Q: What does rev-vdW-DF2 give for GeSb2SeTe3 (R3m) (-0.8% biaxial strain in the (0001) plane)?
A: The unit-cell edge length a is 4.196 angstrom, the lattice parameter c is 39.48 angstrom, the crystal density is 6.437 g/cm³, the average nearest-neighbour interatomic distance is 2.942 angstrom, the minimum distance from Se to its nearest neighbors is 2.852 angstrom and the first-shell Se bond distance (max.) is 2.852 angstrom.

Q: What does GGA-PBEsol give for BeZnSeTe (P3m1) (-1.5% biaxial strain in the (0001) plane)?
A: The unit-cell edge length a is 3.897 angstrom, the lattice parameter c is 6.628 angstrom, the crystal density is 5.351 g/cm³, the average nearest-neighbour interatomic distance is 2.380 angstrom, the minimum distance from Te to its nearest neighbors is 2.429 angstrom and the first-shell Te bond distance (max.) is 2.526 angstrom.

Q: What does GGA-PBEsol give for hexagonal Na2Be3S4 (P-6m2) (under biaxial strain of -1.2% in the (0001) plane)?
A: The unit-cell edge length a is 6.874 angstrom, the lattice parameter c is 4.298 angstrom, the crystal density is 1.900 g/cm³, the average nearest-neighbour interatomic distance is 2.194 angstrom, the minimum distance from S to its nearest neighbors is 1.987 angstrom and the first-shell S bond distance (max.) is 2.009 angstrom.

Q: What does GGA-PBE give for tetragonal Ba2CaTi3O9 (P4/mmm) (under biaxial strain of +1.5% in the (001) plane)?
A: The unit-cell edge length a is 4.041 angstrom, the lattice parameter c is 11.82 angstrom, the crystal density is 5.183 g/cm³, the average nearest-neighbour interatomic distance is 2.149 angstrom, the minimum distance from Ba to its nearest neighbors is 2.854 angstrom and the first-shell Ba bond distance (max.) is 2.882 angstrom.